First-principles data

| crystal | symmetry | method | CIE L* | a* | CIE b* | chroma in the CIE L*a*b* colour space |
|---|---|---|---|---|---|---|
| rhombohedral Ga<sub>2</sub>AuBa | R-3m | r²SCAN | 74 | 2 | 10 | 10 |
| hexagonal Ir<sub>3</sub>MgCa<sub>2</sub> | P6<sub>3</sub>/mmc | r²SCAN | 81 | 3 | 3 | 4 |
| monoclinic RhYCaGe<sub>2</sub> | C2/m | r²SCAN | 74 | 0.00 | 5 | 5 |
| URe2 | Cmcm | r²SCAN | 84 | 0.00 | 2 | 2 |
| CoRhIr | P3m1 | r²SCAN | 89 | 1 | 3 | 3 |
| tetragonal SnMnMo<sub>2</sub>N | P4/mmm | r²SCAN | 80 | 0.00 | 5 | 5 |
| orthorhombic Al<sub>2</sub>Pd<sub>7</sub>Si<sub>2</sub> | Imm2 | r²SCAN | 78 | 0.00 | 4 | 4 |
| InZrS2 | R3m | r²SCAN | 58 | -9 | -20 | 22 |
| ZnIn3 | P4/mmm | r²SCAN | 97 | 0.00 | 0.00 | 0.00 |
| Pd6Ag2Sn | C2/m | r²SCAN | 82 | 0.00 | 6 | 6 |
| cubic BiPtZr<sub>6</sub> | Pm-3 | r²SCAN | 85 | 4 | 9 | 9 |
| tetragonal In<sub>3</sub>Rh<sub>4</sub>Ta | P4/mmm | r²SCAN | 77 | 0.00 | 4 | 4 |